Compound, Space group, System, Method, ¹⁷O Fermi contact term [MHz], A_dip(¹⁷O) (A∥ = A_iso + 2A_dip) [MHz], ¹⁷O quadrupole coupling constant [MHz], Spin density integrated over the atom's Voronoi cell [electrons]
monoclinic HfO2, P21/c, "zirconium substituting for hafnium neighboring zirconium substituting for hafnium, charge -1, spin 1/2, about C1 symmetry, nucleus: O with 2 Hf at 2.00 to 2.10 Å and 1 Zr at 2.09 Å, 2.09 Å from the atom with the most spin", PBEsol on HSE06 geometries, -0.13, -2.93, 0.70, 0.047
alpha-Al2O3, R-3c, "nickel substituting for aluminum, charge -2, spin 1/2, about C1 symmetry, nucleus: O with 3 Al at 1.77 to 1.87 Å and 1 Ni at 2.00 Å, 2.0 Å from the atom with the most spin", DD-PBE0 on HSE06 geometries, -6.07, -2.05, 2.22, 0.003